Calculated properties

ZrO2 in the tetragonal P42/nmc structure with Gd replacing 6.25% of the cations, charge-balanced by vacancies on 1.56% of the O sites, clamped to the polar phase's (111) plane at +2% biaxial strain, in its own lowest orientation, one quasi-random Zr30Gd2O63 cell by r²SCAN+rVV10 (remark: the tetragonal cell is distorted, and is tetragonal only on average) → effective coordination number of gadolinium 7.6, mean bond length of gadolinium atoms 2.357 Å, effective coordination number of zirconium 6.4, mean bond length of zirconium atoms 2.150 Å, effective coordination number of oxygen 3.3, mean bond length of oxygen atoms 2.159 Å
amorphous HfO2 (6.7 OH nm⁻²) with co-adsorbed MoOCl3 and Cl from MoOCl4 dissociation, H2 adsorbed, 1.19 nm² cell by transition-state theory on rev-vdW-DF2//r²SCAN+rVV10 (remark: not checked against measurements; one patch of a glass that a learned potential made; the precursor's own reaction is doubtful; the reference surface relaxed to a lower form) → decadic logarithm of the molecular desorption rate constant in s⁻¹ at 150 °C 12.0, decadic logarithm of the molecular desorption rate constant in s⁻¹ at 250 °C 11.9, decadic logarithm of the molecular desorption rate constant in s⁻¹ at 350 °C 11.8, decadic logarithm of the molecular desorption rate constant in s⁻¹ at 450 °C 11.7
amorphous InGaZnO4, O atom (bonded to 3 In and 1 Zn; 2.54 Å from the defect) at an O vacancy holding two H (charge +2; as one H on metal and a hydroxyl; the missing O was bonded to 2 In, 1 Ga and 1 Zn; nearest metals Ga at 2.0 Å, In at 2.2 Å, Zn at 2.5 Å, In at 2.5 Å and Zn at 3.2 Å) by r2SCAN (remark: such values missed their lab check; a learned potential made the glass) → ¹⁷O QCC (C_Q) -1.96 MHz, asymmetry parameter η of the electric field gradient tensor 0.58
N impurity replacing O at the 180° DW on (010) in the polar o-phase (Pca2_1) of HfO2, with the tetragonal pattern reversed and the polar layers in register, which is locally Pbca, charge -1, defect at (0.25, 0.25, 0.25) of the non-polar parent's cell, 4-fold O site, one defect per 53 Å² of wall, wall moving with oxygen staying in its cation tetrahedron by r²SCAN on r²SCAN+rVV10 geometries (remark: not checked against measurements; uncorrected for its images' field, which can attract the wall) → activation energy of the single wall step that crosses the defect, taken in the easier direction 2.222 eV, domain-wall step barrier through the defect, harder direction 2.224 eV, ΔE_barrier for the DW to pass the defect, overall, easier direction 2.222 eV, ΔE_barrier for the DW to pass the defect, overall, harder direction 2.224 eV
breakdown of CH3N(CH)NH2 already adsorbed on nickel (111) into CH3NCH* and NH2* by RPBE//rev-vdW-DF2 → intrinsic activation energy of the surface step, from the adsorbed reactant 0.52 eV
diamond cubic Si (Fd-3m), Zn on Si's site next to interstitial F, charge 0, spin 1/2, about Cs symmetry, nucleus: Si with 4 Si at 2.35 to 2.36 Å, 5.77 Å from the atom with the most spin by HSE06 (remark: the isotropic part lacks core polarization) → Si-29 contact hyperfine constant -10.4 MHz, anisotropic ²⁹Si hyperfine constant b (A∥ = a + 2b) -2.13 MHz
bare Ru(0001), reaction Hf(OiPr)4 → Hf(OiPr)3* + OiPr* (Hf(OiPr)4 = tetraisopropoxohafnium), 1.57 nm² cell, gas at 10 Pa by transition-state theory on optB88-vdW//r²SCAN+rVV10 (remark: r2SCAN+rVV10 missed its lab check on sticking probabilities; the saddle may be that of another motion) → log10(k/s⁻¹) from the adsorbed state at 250 °C 7.8
Hf4Al3 (P6/mmm, No. 191) by RPBE//rev-vdW-DF2 (remark: not checked against measurements) → Gibbs free energy of formation at 200 °C (harmonic approximation) -0.367 eV per atom, Gibbs free energy of formation at 300 °C (harmonic approximation) -0.363 eV per atom, Gibbs free energy of formation at 400 °C (harmonic approximation) -0.358 eV per atom
the gas-phase dissociation RhH(PF3)2 → Rh(PF3)2 + H by PBE0-D3(BJ)//ωB97X-D3(BJ) (remark: not checked against measurements) → dissociation energy at 0 K 2.67 eV
clean Ge(001) 2×1, reaction BH3(g) → BH2* + H* (dissociative adsorption; BH2 goes to the Sn atom and H to the Ge atom) at the two atoms of one dimer (bare Ge and bare Sn), 2.56 nm² cell by rev-vdW-DF2//r²SCAN+rVV10 (remark: not checked against measurements) → ΔE_rxn from the separated reactants to the product -0.93 eV
methyl-terminated amorphous SiO2 with residual OH (2.8 Si-CH3 and 1.4 OH per nm²), a model of SiOCH, reaction [C8H17O3P]H* + Ru(EtCp)2 → [C8H17O3P]Ru(EtCp)* + EtCpH (Ru(EtCp)2 = bis(ethylcyclopentadienyl)ruthenium) at a full inhibitor layer of octylphosphonic acid (bound by OctPO3H2 + OH* → PC8H18O3* + H2O; 0.7 per nm²), 1.45 nm² cell by HSE06-D3(BJ)//r²SCAN+rVV10 (remark: not checked against measurements; an unconfirmed saddle; one patch of a glass that a learned potential made; the slab may have a lower form) → saddle-point energy relative to the isolated reactants 1.34 eV, activation barrier from the adsorbed state 2.35 eV
an extra La atom in fluorosilicate glass (SiOF) with 7% F, Fermi level at mid-gap by DD-PBE0 on r²SCAN geometries (remark: not checked against measurements; the glass is a bond-switching model) → ground-state charge state 1 e
osbornite (titanium(III) nitride), F–vacancy pair moving on the N sublattice, path: the lowest for long-range travel by RPBE (remark: a rival form or path lies close; not checked against measurements) → lowest principal value of the migration dipole tensor, P_saddle − ⟨P_ground⟩ with the ground state averaged over its orientations (positive when it dilates the lattice) 3.1 eV, middle principal value of the elastic dipole difference between the transition state and the orientational average of the ground state, positive for expansion 7.9 eV, max. principal value of the migration dipole tensor, transition state minus orientational average of the ground state (> 0 for expansion) 16.3 eV
gas-phase dissociation Ge(OH)(OiPr) → Ge(OiPr) + OH by CCSD(T)//ωB97X-D3(BJ) (remark: not checked against measurements) → dissociation energy at 0 K 4.56 eV
Mo_4 cluster adsorbed on Ti(0001), lowest form found, unreacted with the surface by PBEsol (remark: the same calculation in r2SCAN+rVV10 missed its lab check; rests on an intact structure that is metastable against reacting with the surface; the program warned about an electronic state; the slab's magnetism may be an artefact) → energy per atom relative to the bulk metal 0.94 eV, binding energy per atom relative to free atoms (positive = bound) 6.18 eV, ΔE of fission into supported clusters of size 2 and 2 1.17 eV
aqueous deprotonation C7H5O3⁻ → C7H4O3²⁻ + H⁺, ligand, in any protonation state: salicylate by ωB97M-V/SMD//B3LYP-D4 with 12 explicit outer waters plus a DLPNO-CCSD(T) correction found without them (remark: the method's mean absolute error on like measurements is 1.0 log units) → pK_a at 25 °C 12.1
reaction MoH2Cp2* → MoHCp2* + H* on Mo(110) precovered with 11.4 NH per nm², 1.75 nm² cell by harmonic transition-state theory on RPBE//rev-vdW-DF2 (remark: it may split as it lands; may be too fast, as any rise to the separated fragments isn't counted; the reactant is unbound in this method, so this means little) → log10 k_fwd (s⁻¹) at 200 °C -16.1, log10 k_fwd (s⁻¹) at 300 °C -11.0, log10 k_fwd (s⁻¹) at 400 °C -7.5
fcc rhodium (331) with a clean, smooth surface, primitive surface cell by r2SCAN (remark: not checked against measurements) → share of reflected electrons that change band 0.41
BeO (P63mc), I2 stacking fault on (0001) by r2SCAN → dilatation normal to the fault plane 0.011 Å, fault-induced potential step ΔV (electron potential energy), crossing towards the cation face -0.266 eV
amorphous Ga-Zn-O with Ga:Zn = 5:1, Ga atom (bonded to 5 O at 1.87 to 2.09 Å), defect-free, quenched sample 1 by HSE06 on r²SCAN geometries (remark: such values missed their lab check; a learned potential made the glass) → ⁷¹Ga C_Q -25.3 MHz
the gas-phase dissociative electron attachment e⁻ + HfCl3(NMe2) → HfCl3⁻ + NMe2 by CCSD(T)//ωB97X-D3(BJ) (remark: not checked against measurements) → thermodynamic energy threshold E_thr at 0 K 2.83 eV
polar orthorhombic (Pca21) ZrO2, (101) film at +1% biaxial strain, single domain, axis 1 the long one and 3 along the polarization as counted from fluorite by r²SCAN+rVV10 (remark: not checked against measurements) → out-of-plane d33,f of a substrate-clamped film -3.46 pm/V
gas-phase reaction Si(OMe)4 → Si(OMe)3 + OMe by ωB97M-V//PBE0-D3(BJ) (remark: not checked against measurements) → ΔH_diss(298 K) of the bond 520.0 kJ mol⁻¹, free energy change ΔG for the reaction at 298 K, 1 bar 465 kJ mol⁻¹, free energy change ΔG for the reaction at 500 K, 1 bar 426 kJ mol⁻¹, free energy change ΔG for the reaction at 700 K, 1 bar 388 kJ mol⁻¹
AlN in the flat-layer P6_3/mmc-type hexagonal structure (planarity imposed), 4.17% of cation sites occupied by B, clamped to the wurtzite phase's (0001) plane at 0% biaxial strain, one quasi-random Al46B2N48 cell by HSE06 on r²SCAN+rVV10 geometries (remark: not checked against measurements) → ΔEv (Ev minus that of the wurtzite film, anion-referenced) 1.32 eV, lowest unoccupied level with respect to that of the wurtzite film, using the anions for alignment 0.47 eV
aqueous Si-O scission with OH⁻ as the etching species (Si(OH)F2-OSiH3 cluster for SiO2), 3 further explicit waters, etchant at 1 mol/L, associative path by ωB97M-V/SMD//B3LYP-D4 (remark: this method missed its lab check) → Gibbs free energy of the reactant complex relative to the separated reactants at 25 °C -37.7 kJ mol⁻¹, first transition-state Gibbs energy referenced to infinitely separated reactants (silicon–oxygen bond formation and 2 hydrogen transfers, 25 °C) 17.6 kJ mol⁻¹, relative Gibbs energy of the intermediate adduct (25 °C, separated reactants taken as zero) -58.3 kJ mol⁻¹, ΔG_TS2 relative to the free reactants (Si-O breaking, T = 25 °C) 3.8 kJ mol⁻¹, Gibbs free energy change from the separated reactants to the product complex at 25 °C -49.1 kJ mol⁻¹
[Zn(NO3)(H2O)5]⁺(aq), octahedral, singlet, ligand bound by 1 O; ligand, in any protonation state: nitrate by B3LYP-D4/C-PCM with no outer waters → length of the zinc–oxygen bond to the ligand 2.159 Å, length of the shortest Zn–OH₂ bond 2.106 Å, longest Zn–O(H2O) bond 2.129 Å
gaseous n-C3F7, name: heptafluoropropyl radical by r²SCAN-D4//ωB97X-D3(BJ) (remark: not checked against measurements) → vertical ionization energy 10.20 eV, vertical electron affinity EA_v 0.73 eV, VDE (anion) 2.66 eV
gas-phase dissociative ionization e⁻ + SnH2(PMe3) → SnH2⁺ (as loosely held pieces) + PMe3 + 2 e⁻ by r²SCAN-D4//ωB97X-D3(BJ) (remark: not checked against measurements) → thermodynamic energy threshold E_thr at 0 K 9.14 eV
one Zr atom on free-standing pristine monolayer GaS by RPBE on r²SCAN+rVV10 geometries (remark: not checked against measurements; the atom pulls one of the sheet's from its place; a trap on the path costs more to leave; assumes that the spin changes freely) → through-sheet diffusion barrier from where the atom lands 1.15 eV
amorphous In-Zn oxide (In:Zn = 1:1), In atom (neighbours O at 2.07, 2.11, 2.12, 2.18 and 2.52 Å; nearest metal In at 3.10 Å; 2.43 Å from the defect) at an O vacancy (charge +1; the missing O was bonded to 4 In; nearest metals In at 2.1 Å, In at 2.3 Å, In at 2.4 Å, In at 2.4 Å and Zn at 3.3 Å) by r2SCAN (remark: not checked against measurements; a learned potential made the glass; it may ionize in a larger cell; this method's Ga and In couplings were 30 to 70% too small in two measured radicals; the isotropic part lacks core polarization; this form is never the stable one in HSE06) → isotropic hyperfine parameter a for In-115 230 MHz, principal value of A(¹¹⁵In) with the smallest magnitude 226 MHz, ¹¹⁵In A-tensor principal value (middle by absolute value) 227 MHz, principal hyperfine parameter Aii of ¹¹⁵In (largest in magnitude) 237 MHz
SiHCl_ads → SiH_ads + Cl_ads on silicon-terminated TiSi2(111) with the C54 structure by RPBE//rev-vdW-DF2 (remark: no saddle, as the path falls straight to the products) → top of the proposed energy profile, referenced to the adsorbed reactant 0.80 eV
gas-phase reaction Hf(NHiPr)(NMe2)3 → HfH(NMe2)3 + HN=CMe2 by PBE0-D3(BJ) (remark: not checked against measurements) → reaction enthalpy change, ΔH_rxn (298 K) 179.5 kJ mol⁻¹, ΔrS(298 K, 1 bar) 177 J/(mol K)